crystal & symmetry & system & functional & remark & result \\
\hline
bixbyite In$_2$O$_3$ & - & In-site Be, In site with O coordination number 6 and average bond distance 2.19 Å, supercell moment 1 μB for charge 0, 0 μB for charge -1 & DD-r2SCAN & the same atoms are lower as another defect; such values missed their lab check & vertical emission energy if radiative (electron capture at charge 0) 0.58 eV; vertical photoionization energy (electron release from charge -1) 2.91 eV \\
amorphous SiO2 with one OH group to six Si (modelled as Si36O75H6) & - & one HCl molecule, at one cell's lowest site, centred 3.33 Å from the nearest atom of the undisturbed glass, closest contact H to O 2.00 Å & r2SCAN on r2SCAN+rVV10 geometries & not checked against measurements; the glass is a bond-switching model & solution energy (from the free gas, negative if bound) -0.31 eV \\
Ni$_2$Si(011) surface & Pnma, #62 & outer planes as cut: Ni2/Ni2/Ni2/Si2 at depths of 0.0/0.3/1.2/1.4 Å, axes: 5.0 × 3.7 × 7.0 Å & rev-vdW-DF2 & not checked against measurements & surface energy (at mid-range chemical potentials) 2.58 J/m²; surface energy (Si-poor limit) 2.41 J/m²; surface energy (Si-rich limit) 2.75 J/m² \\
Ru(CH$_2$C(CH)CH$_2$)(CO)$_3$/Ru(10$\bar{1}$1) & - & - & rev-vdW-DF2 & - & shortest bond from adsorbate Ru to surface Ru 2.65 Å; shortest bond from adsorbate C to surface Ru 2.00 Å; shortest bond from adsorbate O to surface Ru 2.14 Å; longest Ru-C bond length within the adsorbate 2.13 Å; longest C-C bond length within the adsorbate 1.47 Å; longest C-O bond length within the adsorbate 1.25 Å \\
melt-quenched amorphous InGaZnO$_4$ (quench rate 270 K/ps) & - & O atom (bonded to 2 In and 2 Zn; 2.72 Å from the defect) at an O vacancy holding one H (charge +1; as H on metal; the missing O was bonded to 1 In and 2 Zn; nearest metals Zn at 1.8 Å, In at 2.2 Å, Zn at 2.3 Å, In at 2.8 Å and Ga at 3.1 Å) & r2SCAN & not checked against measurements; a learned potential made the glass; includes a lasting rearrangement of the glass; without the cell's charged background, about 0.2 eV higher per unit of positive charge; with the core hole its sign may differ & initial-state O 1s binding-energy shift (relative to its element's mean in the defect-free film) 0.32 eV; initial-state O 1s binding-energy shift (relative to the same atom without the defect) 0.58 eV \\
ZrCl$_4$ adsorption on Si(100)-2×1 with a single Cl on each atom of every dimer & - & molecularly adsorbed at 0.85 per nm² & RPA@PBEsol//r2SCAN+rVV10 & not checked against measurements & adsorption energy (negative if bound) -0.29 eV \\
O-vacancy defect near the interface of an amorphous Al$_2$O$_3$ film on amorphous InGaZnO$_4$ & - & at a depth of 5.1 Å in amorphous Al$_2$O$_3$ from interface 1 & HSE06 & one site in one model; one charge is only metastable; this method missed its lab check & transition level above valence band of amorphous InGaZnO4 (+1/0) 3.32 eV \\
intermediate of the gas-phase silylation Rh(hfac)(CO)2 + Si2H6 → Rh(SiH3)(CO)2 + SiH3OC(CF3)(CHC(CF3)(O)) & - & singlet, whose only reacting bonds are the old Rh-O and the new Rh-Si; hfac: hexafluoroacetylacetonate & ωB97M-V//ωB97X-D3(BJ) & not checked against measurements & enthalpy at 298 K relative to the separated reactants -48.1 kJ/mol \\
gas-phase dissociation LaCp3⁺ → LaCp2 + Cp⁺ & - & - & ωB97M-V//ωB97X-D3(BJ) & not checked against measurements & dissociation energy at 0 K 5.22 eV \\
Si-substituted Hf site in an a-HfO$_2$ stack with TiN(001) electrodes on both sides and 5.2 more O per square nanometre & - & 3.1 Å from the electrode's outer plane at interface 1, in the amorphous HfO2, at a site bonded to 1 N + 7 O, 8.6×10¹³ per cm² & PBEsol & one site in one model; the defect moves or rebonds away from this site & number of Bader electrons that the electrode gains from the defect -0.04; Bader charge of the Si atom 3.21 e \\
amorphous In-Ga-O with In:Ga = 1:1 & - & In atom (with a share of the trapped electrons; neighbours O at 2.16, 2.18, 2.23 and 2.32 Å; nearest metal In at 2.94 Å; 2.05 Å from the defect) at an O vacancy (charge 0; the missing O was bonded to 4 In; nearest metals In at 1.7 Å, In at 2.1 Å, In at 2.5 Å, In at 2.6 Å and Ga at 3.8 Å) & r2SCAN & such values missed their lab check, which had only other elements; a learned potential made the glass; includes a lasting rearrangement of the glass & quadrupole coupling C_Q of ¹¹⁵In 328 MHz; field-gradient asymmetry η 0.22 \\
corundum (Al$_2$O$_3$) & - & Al-site Cr, lowest formation energy configuration for each q & HSE06 & the supercell may bias an open shell's anisotropy; not checked against measurements & change in formation energy at a hydrostatic volume change of -1.5% (charge +1, Fermi level at the valence band top) 47 meV; change in formation energy at a hydrostatic volume change of +1.5% (charge +1, Fermi level at the valence band top) -44 meV; change in formation energy at -2% biaxial strain in the (001) plane (charge +1, Fermi level at the valence band top) 152 meV; change in formation energy at +2% biaxial strain in the (001) plane (charge +1, Fermi level at the valence band top) 64 meV; change in formation energy at -1% strain under uniaxial stress along [100] in the most favourable orientation (charge +1, Fermi level at the valence band top) 24 meV; change in formation energy at +1% strain under uniaxial stress along [100] in the most favourable orientation (charge +1, Fermi level at the valence band top) 4 meV \\
cubic Y$_2$O$_3$ & - & Y-site P, at the 24d position, 6 × O at ⟨d⟩ = 2.28 Å & r2SCAN with HSE06 band edges & a further charge may be stable & highest stable charge 2 e; lowest stable charge 0.00 e \\
wurtzite ZnO with Be on 25% of the cation sites & - & (0001) film at -1% biaxial strain, one quasi-random Zn36Be12O48 cell & LDA & not checked against measurements & lattice constant a 3.024 Å; lattice constant c 4.981 Å \\
Si-doped tetragonal ZrO$_2$ (P42/nmc) with 6.25% of the cation sites substituted & - & on a (001) polar-phase template at 0% epitaxial strain, in its own energetically favored orientation, one Zr$_{30}$Si$_2$O$_{64}$ quasirandom configuration & LDA & the same calculation in r2SCAN+rVV10 missed its lab check; the tetragonal cell is distorted, and is tetragonal only on average & energy relative to the monoclinic film -28.3 meV per formula unit \\
aqueous cleavage of the B-N bond of B(OH)2-NHB(NH2)2 (a cluster model of boron nitride) by F⁻ & - & associative attack at 1 molar etchant, with 3 more water molecules included explicitly & DLPNO-CCSD(T)/CBS//B3LYP-D4 plus ωB97M-V/SMD solvation & this method missed its lab check & Gibbs energy of the third intermediate relative to the separated reactants (adduct, 25 °C) 66.8 kJ/mol; Gibbs energy of the fourth transition state relative to the separated reactants (B-N breaks, 25 °C) 80.4 kJ/mol; Gibbs energy of the product complex relative to the separated reactants (25 °C) 12.9 kJ/mol \\
first transition state in the aqueous cleavage of the Si-Si bond of Si(SiH3)(SnH3)(OH)-SiH3 (a cluster model of SiGeSn) by HF2⁻ & - & 3 further explicit waters, etchant at 1 mol/L, associative path; at this point: Si-F forms & B3LYP-D4/C-PCM & - & Si-Si distance (bond to the leaving group) 2.345 Å; magnitude of the imaginary frequency 115 cm-1; Si-F distance (forming bond) 2.302 Å; angle between the forming bond and the bond to the leaving group 79 degrees \\
H$_3$PO$_4$-induced splitting of Si(OH)$_3$-OSi(OH)$_3$ (SiO$_2$ model cluster) at its Si–O bond under aqueous conditions & - & associative attack at 1 molar etchant, with 3 more water molecules included explicitly & r2SCAN-D4/SMD//B3LYP-D4 & this method missed its lab check; in ωB97M-V/SMD it lies below a neighboring minimum, so is no barrier from that side & Gibbs energy of the first transition state relative to the separated reactants (Si-O forms, 25 °C) 48.6 kJ/mol; Gibbs energy of the second transition state relative to the separated reactants (H transfer, 25 °C) 56.3 kJ/mol; Gibbs energy of the third transition state relative to the separated reactants (Si-O breaks, 25 °C) 66.9 kJ/mol \\
PF$_3$ adlayer on the Ir(111) surface & - & 1.03 nm² surface supercell & harmonic free energies on RPBE//rev-vdW-DF2 & rough, and ignores reactions & equilibrium coverage (200 °C, under 10 Pa of PF3) 3.9 per nm²; equilibrium coverage (300 °C, under 10 Pa of PF3) 0.0 per nm²; equilibrium coverage (400 °C, under 10 Pa of PF3) 0.0 per nm² \\
a-Si$_3$N$_4$ with 4.3 NH$_2$/nm² and 4.3 NH/nm² & - & full inhibitor layer of 1,2,4-triazole (bound by triazole + NH2* → C2H2N3* + NH3), 1.16 nm² slab cell, inhibitor loading 3.4 molecules/nm² & rev-vdW-DF2//r2SCAN+rVV10 & r2SCAN+rVV10 missed its lab check on layers' densities and losses; one patch of a glass that a learned potential made; the slab has a lower form; this layer may not form & mean reaction energy per molecule -0.23 eV; reaction energy of putting back the most weakly held molecule 0.02 eV \\
gas-phase reaction TaCl4I → TaCl4 + I & - & - & a collision-limit estimate on r2SCAN-D4//PBE0-D3(BJ) & not checked against measurements & log10 of an upper bound on the high-pressure rate constant in s⁻¹ (200 °C) -6.6; log10 of an upper bound on the high-pressure rate constant in s⁻¹ (300 °C) -2.6; log10 of an upper bound on the high-pressure rate constant in s⁻¹ (400 °C) 0.3 \\
Zn-for-Al substitution at the Σ5 (310)[001] symmetric tilt grain boundary in NiAl of CsCl type & - & one segregated atom for every 0.78 nm² of boundary & r2SCAN & not checked against measurements; the host has moments that may be an artifact & Rice-Wang change in the work of separation per solute atom (negative if embrittling) (solute at its most stable site on either fracture surface) -0.16 eV; change in the work of separation per area (solute at its most stable site on either fracture surface) -0.03 J/m²; free-surface segregation energy from a substitutional site in bulk NiAl (negative if bound) (solute at its most stable site on either fracture surface) -0.48 eV \\
baddeleyite-type HfO$_2$ & - & Hf-site Li, defects of charge -3, no scattering by free electrons or holes, mean over crystal directions & HSE06 (partly with r2SCAN force constants) + T-matrix and Boltzmann transport & the same calculation in r2SCAN missed its lab check on dopants that give free carriers; the defect's scattering is probably a little low; the host's anharmonic force constants fit less well than usual; rough, as an atom is too loosely held to be harmonic & lattice thermal conductivity at 300 K (1e17 defects/cm³) 13.0 W/(m K); lattice thermal conductivity at 300 K (1e18 defects/cm³) 13.0 W/(m K); lattice thermal conductivity at 300 K (1e19 defects/cm³) 12.4 W/(m K); lattice thermal conductivity at 300 K (1e20 defects/cm³) 9.27 W/(m K); lattice thermal conductivity at 300 K (1e21 defects/cm³) 4.25 W/(m K) \\
sodium–germanium neutral-atom pair in isolation & - & lowest electronic state found, relative to the separated-atom limit & scalar-relativistic MP2 & not checked against measurements & interaction energy (1 Å apart) 56.59 eV; interaction energy (1.1 Å apart) 36.50 eV; interaction energy (1.2 Å apart) 24.42 eV; interaction energy (1.3 Å apart) 16.83 eV; interaction energy (1.4 Å apart) 11.80 eV; interaction energy (1.5 Å apart) 8.291 eV \\